Calculated properties

Crystal & Symmetry & Functional & ΔE_mix vs. Im-3m Mn₅Ge₃ and Im-3m Fe₅Ge₃ [meV atom⁻¹] & GH [GPa] & Polycrystalline Young's modulus (Hill) [GPa] & Elastic stiffness coefficient c11 [GPa] & Elastic stiffness coefficient c12 [GPa] & Elastic stiffness coefficient c44 [GPa] \\
\hline
cubic Fe₄MnGe₃ & Im-3m & GGA-PBEsol & -50.91 & 118.1 & 303.0 & 355.3 & 171.5 & 139.6 \\